DFT results

Within r2SCAN+rVV10 with HSE06 band edges, B on Si's site in orthorhombic SiSe2 in Ibam (in the growth that favours it most) is found to have a ΔH<sub>f</sub> (E<sub>F</sub> = E<sub>VBM</sub> + E<sub>g</sub>/2) of 0.62 eV.
A K<sub>i</sub> center in scheelite-type potassium pertechnetate was studied in r2SCAN with HSE06 band edges (remark: further charges may be stable), where its zero-phonon line energy E<sub>ZPL</sub> for capture of a hole by the defect with charge 0 equals 3.05 eV, its E<sub>rel</sub> (h⁺ capture at q = 0) equals 0.93 eV, its ⟨ħω⟩ (h⁺ capture, initial q = 0) equals 78 meV, its ΔE<sub>b</sub> (classical, nonradiative hole capture, q = 0) equals 1.22 eV, its peak photon energy emitted if hole capture by the 0 charge state is radiative equals 2.13 eV and its full width at half maximum of the emission band at 300 K for hole capture at charge 0 equals 0.66 eV.
A Sn<sub>i</sub> center in Ruddlesden–Popper Ba<sub>3</sub>O<sub>7</sub>Sn<sub>2</sub> was studied in r2SCAN with HSE06 band edges (remark: further charges may be stable), where its (+4/+2) CTL above the VBM equals 2.10 eV, its (+4/+2) CTL below the CBM equals 1.44 eV, its (+2/+1) CTL above the VBM equals 3.47 eV, its (+2/+1) CTL below the CBM equals 0.07 eV, its (+1/0) CTL above the VBM equals 3.52 eV and its donor ionization energy (+1/0) equals 0.02 eV.
Within r2SCAN with HSE06 band edges, B vacancy in Ba2Sc2(B2O5)(BO3)2 in C2/c (site 8f at 0.05 0.33 0.91) is found to have a (-1/-3) CTL above the VBM of 2.75 eV and a (-1/-3) CTL below the CBM of 2.57 eV.